DFT results

formula  symmetry  system  theory  remark  result
Ga3InN3Sb  Cm  (001) plane strained biaxially by +2.4%, remaining dimensions unchanged  AM05  doubtful  density of states within about 0.2 eV of the Fermi level 0.139 states/eV per atom; energy relative to the unstrained cell 8.177 meV/atom
O8TiZr3  P-43m  -  MACE-MPA-0 (machine-learned potential)  -  formation energy -3.41 eV per atom